First-principles data

Calculations on tetragonal Cr₂C (space group I4/mcm, No. 140) with SevenNet-l3i5 (machine-learned potential) yield a volume of 9.0 Å³ per atom.

With DFT-PBEsol, we obtain for fluorine on the oxygen site (FO) (site 4 of 4) in triclinic W₂CuCaO₈ (space group P1̄, No. 2) (substituted fraction x = 1/32) a substitution energy of -1.42 eV.

With DFT-r2SCAN, we obtain for a neutral carbon interstitial (Cᵢ) in trigonal Pd₂ZrP₂ (space group P3̄m1, No. 164) (30-atom supercell) a near-Fermi-level density of states (DOS, window half-width ≈ 0.4 eV) of 0.503 states/eV per atom.

With DFT-r2SCAN, we obtain for silicon on the carbon site (SiC) in MAX-phase GaNb₂C (substituted fraction x = 1/8) an a-axis lattice constant of 3.192 Å, a unit cell dimension c of 13.49 Å, an average bond length at the dopant site (6 nearest neighbors) of 2.355 Å and a relative change in mean atomic volume of 3.023 %.